Computed values

PW91 predicts that a (010) slab of SnSiO4 (Cmmm, #65) (9.7 Å thick film) has an E_vac − E_VBM of 6.88 eV.
DFT-r2SCAN predicts that a (100) slab of C38-type manganese aluminum germanide (3.8 Å thick film) has a density of states within about 0.2 eV of the Fermi energy of 0.574 states/eV per atom, a spin polarization around the Fermi energy of -47.14 % and a maximum local spin moment of 3.687 μ_B.
PBEsol+U gives the (100) surface of TiSnO4 (Pmn21) (4.6 Å film) a calculated lowest direct bandgap of 1.768 eV.
DFT-PBE predicts that the (010) surface of HfZr2TiO8 (Cmmm) (6.8 Å film) has an E_surf of 0.53 J m⁻².
DFT (LDA) predicts that a (11-20) slab of GaIn2As3 (P3m1, #156) (6.3 Å thick film) (remark: doubtful: it includes the strain energy of another functional's geometry) has an E_surf of 0.69 J m⁻².
r²SCAN+D3(BJ) predicts that Al2Ga3InAs6 (Pm, #6) has a hole eff. mass (directional harmonic avg.) of 0.163 m_0.
PW91 gives a (110) slab of TiTa (Pm-3m, #221) (11.6 Å thick film) (remark: doubtful: it includes the strain energy of another functional's geometry) an E_surf of 1.92 J m⁻².
DFT-PBE gives NiPdCo (I4mm, #107) a density of states within about 0.2 eV of the Fermi energy of 1.041 states/eV per atom, a Fermi velocity averaged over the Fermi surface of 3.161 10⁵ m/s, a spin polarization around the Fermi energy of -69.18 % and a maximum local spin moment of 1.819 μ_B.
DFT-PBEsol gives an isolated sheet of VTaO5 (P21/m, #11) (thickness 1 layer) (remark: doubtful: it includes the strain energy of another functional's geometry) an E_form of -2.55 eV atom⁻¹.
DFT-PBEsol gives Co_i[0] in ZnCoTe2 (P-4m2, #115) ((001)-oriented, in-plane biaxial strain of +3%, supercell size 32 atoms) (remark: doubtful: the moment doesn't fit the electron count, so bands are partly filled on this k-mesh) a calculated gap between the highest occupied and lowest unoccupied levels of 0.000 eV.
In the lab, La2CuO4 (Cmce) shows a = 3.8 Å (on the paper's own axes). DFT-PBE gives La2CuO4 (Cmce) a unit-cell edge length a of 5.342 angstrom, a lattice parameter b of 13.15 angstrom and a unit-cell parameter c of 5.579 angstrom.
HSE06@PBE predicts that Al2AsP (P-4m2, #115) has a calculated largest spacing between adjacent energy levels near the Fermi level of 1.918 eV and a calculated gap between the highest occupied and lowest unoccupied levels of 1.918 eV.